Calculated properties

1. Rb2VNbO6 (Fm-3m): rSCAN (remark: doubtful) hole mass (harmonic mean over directions) 1.467 m_e
2. TaFePb4O8 (Cmmm, no. 65): r²SCAN (remark: doubtful) hole mass (harmonic mean over directions) 1.072 m_e
3. Sn2PbBaO6 (Pmm2, no. 25): GGA-PBEsol (remark: doubtful) hole mass (harmonic mean over directions) 1.224 m_e
4. Hf2SrBaO6 (P4/mmm, no. 123): GLLB-SC (remark: doubtful) hole mass (harmonic mean over directions) 1.511 m_e